When atomic H adsorbed on Si0.5Ge0.5(100)-(2×1), with one H on each dimer atom (coverage 0.82 per nm²) is calculated with r2SCAN+rVV10 (remark: one random arrangement of the alloy; a bond of the surface opens), the minimum H-Si distance between adsorbate H and surface Si is 1.49 angstrom.
When H atom adsorbed on the Si-terminated TaSi2(10-12) surface is calculated with rev-vdW-DF2, the nearest surface Si distance from adsorbate H is 1.64 angstrom and the nearest surface Ta distance from adsorbate H is 2.03 angstrom.
When adsorbed H atom on Si-precovered Mo(110), Si precoverage 14.3 × 10¹⁴ cm⁻² (1.12 nm² cell) is calculated with rev-vdW-DF2, the nearest surface Si distance from adsorbate H is 1.50 angstrom.
When SiH4(ads) on bare β-phase Si3N4(0001) (coverage 0.67 per nm², intact) is calculated with r2SCAN+rVV10 (remark: the surface is metastable, as it has a lower form; at best metastable, as a reacted form is lower in r2SCAN+rVV10), the minimum H-Si distance between adsorbate H and surface Si is 1.64 angstrom and the largest change in Si–H bond distance upon adsorption is 0.095 angstrom.